Computed values

Ca2PtPd3Si4 (C222, No. 21), aluminum incorporated on the silicon sublattice (Al_Si) (site 3 of 3), 1 in 12
functional: r2SCAN
substitution energy: 0.0 eV

TaW2SnS8, selenium incorporated on the sulfur sublattice (Se_S) (next to 3 W) in a sheet, 1 in 32
functional: WC
remark: doubtful: it includes the strain energy of another functional's geometry
substitution energy: 0.6 eV

HfTi2SnS8 (P2/m, No. 10), neutral vacancy on the sulfur sublattice (V_S) (next to 2 Sn and 1 Ti), 24-atom cell
functional: r2SCAN+D3(BJ)
mean outward displacement of first-shell atoms from the defect site: 0.031 Å
greatest distance moved by any host atom: 0.335 Å

ordered PuOI0.25Cl0.75 (I4mm, No. 107)
functional: r2SCAN
net magnetic moment μ: 1.7 Bohr magnetons per atom

Ta4AuSiC2 (P-6m2, No. 187)
functional: MACE-MPA-0 (machine-learned potential)
remark: without LO-TO splitting
ω_max(Γ): 513 1/cm

YAlSi (P31m, No. 157), neutral boron at an interstitial site (B_i), 27-atom cell, from the pure elements
functional: PBEsol
defect formation enthalpy ΔHf: 0.7 eV

Ti4Fe5Al (P4/mmm, No. 123)
functional: HSE12
computed band-gap energy: 0.0 eV

Cs2MnSe2 (Ibam, No. 72), phosphorus incorporated on the selenium sublattice (P_Se), 1 in 12
functional: PBEsol+DMFT
remark: not the ground state
largest lasting magnetic moment of any d shell in the paramagnetic regime: 4.779 Bohr magnetons
maximum short-time (τ = 0) d-shell moment: 4.802 Bohr magnetons

Mo2CoNi2Si4 (P-3m1, No. 164)
functional: PBEsol
lowest zone-center optical phonon frequency (negative if imaginary): 79.49 1/cm

La2Cu2O5 (P42/m, No. 84), hafnium incorporated on the lanthanum sublattice (Hf_La), 1 in 8
functional: r2SCAN+SOC
remark: doubtful: it includes the strain energy of another functional's geometry
substitution energy: 0.0 eV

rubidium hydrosulfide (R3m, No. 160), (11-20)-oriented surface, 10.3 Å film
functional: MVS
electron affinity χ: 0.9 eV

CaCuO2 (Cmmm, No. 65)
functional: r2SCAN+rVV10
mean density of states in a window of roughly ±0.4 eV centred on EF: 0.267 states/eV per atom

Zr2Pd2Au (Cmcm, No. 63)
functional: HSE06
remark: doubtful: it includes the strain energy of another functional's geometry
E_form: -0.8 eV/atom

CaPbSn2O6 (Amm2, No. 38), neutral vacancy on the oxygen sublattice (V_O) (site 2 of 4), 30-atom cell
functional: DD-r2SCANH
computed largest eigenvalue gap in the neighborhood of the Fermi level: 3.310 eV
computed occupied-unoccupied gap: 3.310 eV

Cs2OsO2Cl4 (I4/mmm, No. 139), (100)-oriented surface, 7.2 Å film
functional: r2SCAN
ionization energy: 6.2 eV

barium metavanadate (C2/m, No. 12), fluorine incorporated on the oxygen sublattice (F_O) (site 2 of 3), 1 in 36
functional: PBEsol
substitution energy: 0.0 eV